{"compound": "reaction WBr5(g) + 5/2 chd(g) → W(s) + 5/2 C6H6(g) + 5 HBr(g)", "system": "chd: 1,3-cyclohexadiene", "method": "RPBE//rev-vdW-DF2", "remark": "this method missed its lab check, putting depositions too far uphill", "electronic reaction energy [eV]": 0.10, "reaction free energy with each gas at 1 bar (200 °C) [eV]": -2.85, "reaction free energy with each gas at 1 bar (300 °C) [eV]": -3.35, "reaction free energy with each gas at 1 bar (400 °C) [eV]": -3.85}
{"compound": "MoO2F2/CH3OH process for Mo, MoO2F2(g) + 3 CH3OH(g) → Mo(s) + 3 HCHO(g) + 2 H2O(g) + 2 HF(g)", "method": "optB88-vdW//rev-vdW-DF2", "remark": "this method missed its lab check, putting depositions too far uphill", "electronic reaction energy [eV]": 4.12, "reaction free energy with each gas at 1 bar (200 °C) [eV]": 1.88, "reaction free energy with each gas at 1 bar (300 °C) [eV]": 1.48, "reaction free energy with each gas at 1 bar (400 °C) [eV]": 1.08}
{"compound": "reaction Ti(C6H6)2(g) + 14 H2(g) + 2 SiH4(g) → TiSi2(s) + 12 CH4(g)", "method": "RPBE//rev-vdW-DF2", "remark": "this method missed its lab check, putting depositions too far uphill", "electronic reaction energy [eV]": -16.01, "reaction free energy with each gas at 1 bar (200 °C) [eV]": -10.99, "reaction free energy with each gas at 1 bar (300 °C) [eV]": -10.49, "reaction free energy with each gas at 1 bar (400 °C) [eV]": -9.95}